Task: estimate the r²SCAN result for half-Heusler TmPdSb.
Answer: formation energy from the elements -1.03 eV atom⁻¹

Task: estimate the PBEsol result for Pt6AgAu [P4/mmm] (3 + 3 superlattice).
Answer: volume per atom 15.4 Å^3/atom

Task: estimate the Stillinger-Weber (force field) result for ordered ZnTe₀.₂₅S₀.₂₅Se₀.₅ [I4̄] ((1+1) SL).
Answer: θ$_D$ from elastic constants 296.6 K

Q: What does PET-OMAD-S (machine-learned potential) give for V$_6$PdPt [P-4m2, #115] ((2,2) superlattice)?
A: The bulk modulus B is 214 GPa.